Simulation summary

## stannite-type Cu2CdSnTe4, manganese substituting for copper (MnCu), 25% Mn substitution
B1WC results
remark: doubtful: the moment doesn't fit the electron count, so bands are partly filled on this k-mesh
calculated maximum gap around the Fermi energy: 0.266 eV
calculated energy gap between occupied and unoccupied states: 0.000 eV
net μ_spin per cell: 4.75 μ_B
largest on-site spin moment: 4.349 μ_B

## monoclinic GdTaO4 (No. 13), carbon substituting for oxygen (CO) (4-fold site), on 1 of 16 sublattice sites
HSEsol results
calculated maximum gap around the Fermi energy: 3.274 eV
calculated energy gap between occupied and unoccupied states: 3.274 eV
net μ_spin per cell: 28 μ_B
largest on-site spin moment: 6.940 μ_B

## Mg4Zn11FeSe8Te8 (P3m1)
r2SCAN+rVV10 results
calculated maximum gap around the Fermi energy: 0.499 eV
calculated energy gap between occupied and unoccupied states: 0.000 eV

## tetragonal ordered In0.5Ga0.5P0.5As0.5 (No. 115), neutral phosphorus on the arsenic site (PAs), 32 atoms/cell
hybrid DFT (HSE06) results
calculated maximum gap around the Fermi energy: 1.204 eV
calculated energy gap between occupied and unoccupied states: 1.204 eV

## OsSbTe (P21/c), neutral Te-on-Sb antisite, 36-atom cell
hybrid DFT (HSE06) results
calculated maximum gap around the Fermi energy: 1.126 eV
calculated energy gap between occupied and unoccupied states: 0.000 eV

## rhombohedral Al6Ge5 (No. 167)
PBEsol+D3(BJ) results
calculated maximum gap around the Fermi energy: 0.401 eV
calculated energy gap between occupied and unoccupied states: 0.401 eV

## triclinic In5Al2Sb7 (No. 1), neutral missing indium atom (VIn) (site 1 of 3), 28 atoms/cell
hybrid DFT (HSE06) results
calculated maximum gap around the Fermi energy: 0.602 eV
calculated energy gap between occupied and unoccupied states: 0.000 eV

## cubic Rb2KCoH6 (No. 225), cesium substituting for rubidium (CsRb), on 1 of 8 sublattice sites
DSH results
calculated maximum gap around the Fermi energy: 6.948 eV
calculated energy gap between occupied and unoccupied states: 6.948 eV

## cubic BaSrNiMoO6 (No. 216), cobalt substituting for nickel (CoNi), on 1 of 4 sublattice sites
HSEsol results
calculated maximum gap around the Fermi energy: 1.838 eV
calculated energy gap between occupied and unoccupied states: 1.838 eV
net μ_spin per cell: 7 μ_B
largest on-site spin moment: 1.721 μ_B

## monoclinic CaCoS2O8 (No. 12), neutral hydrogen at an interstitial site (H_i), 36 atoms/cell
hybrid DFT (HSE06) results
remark: doubtful
calculated maximum gap around the Fermi energy: 2.800 eV

## HfI3 (P-31m), neutral Hf vacancy, 24-atom cell
PBE0 results
calculated maximum gap around the Fermi energy: 2.241 eV
calculated energy gap between occupied and unoccupied states: 2.241 eV

## tetragonal La2NbO5 (No. 87)
HLE17 results
calculated maximum gap around the Fermi energy: 1.869 eV
calculated energy gap between occupied and unoccupied states: 1.869 eV